Computed values

When Ga3AlO6 (space group R3) ((0001) plane strained biaxially by -1.5%) is calculated with GFN1-xTB (tight binding), the volume is 10.1 Å³/atom. We ran PET-OMat-S (machine-learned potential) on Ti2MoHfO8 (space group Cmm2) and found that its volume is 11.5 Å³/atom. When Al9Pt2Ca (space group P6/mmm) ((0001) plane strained biaxially by -2%) is calculated with PBE, the volume is 18.8 Å³/atom. When NiCu5 (space group P4/mmm) (+0.5% uniaxial strain along [100]) is calculated with MEAM (force field), the volume is 11.7 Å³/atom. We ran PET-OMat-S+D3(BJ) (machine-learned potential) on Li2Cs2SiO4 (space group P-1) ((100) plane strained biaxially by -1.2%) and found that its volume is 15.7 Å³/atom. When Ir2MoZrSi2 (space group Pmc21) (P = 2 GPa) is calculated with PBEsol, the volume is 14.7 Å³/atom. When ZnAu2SiS4 (space group I-42m) (P = 4 GPa) is calculated with PBEsol, the volume is 19.1 Å³/atom. We ran Stillinger-Weber (force field) on Cd5Zn3SSe7 (space group R3m) and found that its volume is 25.4 Å³/atom.